DFT results

sulfur substituting for aluminum at the Σ3 (112)[1-10] symmetric tilt grain boundary in L1_2 Al3Sc, one solute per 1.64 nm² of boundary area by PBEsol (remark: not checked against measurements) → E_seg,min (from a substitutional site in bulk Al3Sc, negative if bound) -1.39 eV